Calculated properties

compound, space group, case, theory, remark, result
PbTaGe2, Pmm2, -, PET-OMAD-S (machine-learned potential), without LO-TO splitting, maximum zone-center phonon frequency (no LO-TO splitting) 264 1/cm
Ir2Hg2O7, Fd-3m, -, DFT-PBEsol, "doubtful: the average over energy may be far from the value at the Fermi level itself, and can even change the other way", DOS within ~0.4 eV of E_F 0.587 states/eV per atom
MnZnS2, Cm, +1% biaxial strain in the (001) plane, DFT-PBEsol, -, magnetic moment 0.00 Bohr magnetons per atom
HfZr5N6, P-6m2, -1% biaxial strain in the (10-10) plane, PET-OMat-S (machine-learned potential), -, energy difference ΔE with respect to the unstrained lattice 4.092 meV/atom; mean in-plane normal stress in the tension-positive convention -5.387 GPa
WReS2Se2, P3m1, -, MACE-MPA-0 (machine-learned potential), doubtful: it includes the strain energy of another functional's geometry, formation enthalpy -0.42 eV per atom
WTeMoO9, P-3m1, P-3m1 order with 100% unlike pairs, optB86b-vdW, doubtful: it includes the strain energy of another functional's geometry, configurational energy (P3m1 ordering taken as zero) -0.024 meV/atom
Pb2ZrSnS6, Cm, -, MACE-MPA-0 (machine-learned potential), doubtful: it relaxed to a cell whose proportions differ from the given one's by over 8%, volume per atom 28.2 Å³/atom
Al3InP4, P-43m, +0.5% uniaxial strain along [001], PBE+D3(BJ), -, lowest optical phonon frequency at Γ (imaginary shown as negative) 90.53 1/cm
Fe3TlSe3, P63/m, -, PET-OMat-S (machine-learned potential), -, shear modulus (VRH average) 9.32 GPa; E_Hill 24.99 GPa; elastic constant C11 32.02 GPa; elastic constant C12 23.55 GPa; elastic constant C13 10.31 GPa; elastic constant C33 94.61 GPa
edgarbaileyite (Hg6Si2O7), -, +0.5% uniaxial strain along [010], DFT-PBE, -, hole effective mass (harmonic mean over directions) 0.674 m_0
TiCo2Be, Fm-3m, -, DFT-PBE, -, "Poisson's ratio (Voigt–Reuss–Hill average) 0.270; longitudinal sound velocity v_l (polycrystalline) 7.033 km/s; speed of sound (shear waves, polycrystal) 3.948 km/s; Debye characteristic temperature from elastic data 590.3 K"
CrWN2, P4/mmm, -, DFT-PBEsol, -, volume per atom 9.4 Å³/atom